Simulation summary

When SnGeSe<sub>4</sub> in P2<sub>1</sub>/c (+1.6% uniaxial strain along [010], other dimensions held) is calculated with PET-OMat-S (machine-learned potential), the strain energy is 1.108 meV per atom and the σ (uniaxial, tension positive) is 0.800 GPa.
When Zn<sub>5</sub>SSe<sub>2</sub>Te<sub>2</sub> in Imm2 (-0.8% uniaxial strain along [100]) is calculated with Stillinger-Weber (force field), the strain energy is 0.518 meV per atom and the σ (uniaxial, tension positive) is -0.847 GPa.